According to evGW0@r2SCAN, zinc blende ZnS (F-43m) has a calculated smallest direct gap of 3.757 eV. When ZnS (F-43m) is measured, the band gap is 3.66 eV (β).
At the TPSS level, Ca2CuO2I (R-3m) (remark: doubtful: it includes the strain energy of another functional's geometry) shows a ΔE_f of -2.01 eV/atom.
According to DFT-PBEsol, scheelite scandium orthovanadate has an elastic constant C33 of 235.1 GPa, an elastic constant C44 of 44.50 GPa, a VRH Poisson's ratio of 0.395, an isotropic aggregate V_P of 7.229 km s⁻¹, a transverse wave speed c_T in a polycrystalline solid of 3.008 km s⁻¹ and a Debye temperature from elastic constants of 465.2 K.
At the DFT-r2SCAN level, Ga2GeTe (I-42d) shows a minimum optical phonon frequency ω_min at the Γ point (imaginary modes negative) of 61.29 cm-1.
At the DFT-PBEsol level, MgCdPt2In2 (P-4m2) (+1% biaxial strain in the (001) plane) shows a minimum optical phonon frequency ω_min at the Γ point (imaginary modes negative) of 70.88 cm-1.
According to DFT-PBEsol, Cs4Sn3PbSb4 (P3m1) (remark: doubtful) has a mean clamped-ion dielectric constant of 14.75 and a zero-frequency electronic refractive index (directional average) of 3.841.
According to r2SCAN+D3(BJ), MgAl2Se4 (R-3m) has a density of 3.937 g/cm³, a mean nearest-neighbour distance of 2.386 Å, a lattice parameter a of 3.864 Å, a unit-cell parameter c of 38.57 Å and a d_avg (Se site to first-shell neighbours) of 2.419 Å.
At the DFT-HSE06 level, SrAg2S2 (I4_1/amd) (+2% uniaxial strain along [110]) shows a lattice parameter a of 6.197 Å, a unit-cell parameter c of 12.77 Å, a density of 4.980 g/cm³, a mean nearest-neighbour distance of 2.503 Å, a d_min(S–first shell) of 2.385 Å and a longest S bond length in the first coordination shell of 2.385 Å.
At the DFT-HSE06 level, LaCo2Al (R-3m) (on the lattice of LaPd2Al) shows an electronic DOS in a window of about ±0.2 eV centered on the Fermi energy of 0.465 states/eV per atom, a spin polarization near the Fermi level of -22.77 % and a largest atomic spin magnetic moment of 2.019 μ_B.
At the DFT-PBEsol level, RePt3 (I4/mmm) (remark: without LO-TO splitting) shows a highest optical phonon frequency at Γ of 190 cm-1.
According to DFT-PBEsol, HfZr2CN2 (Immm) (remark: without LO-TO splitting) has a highest optical phonon frequency at Γ of 602 cm-1.
According to DFT-r2SCAN, BaFe2C2 (I4/mmm) (+3% biaxial strain in the (001) plane) has an ε_zz (z normal to the (001) plane) of -1.956 %.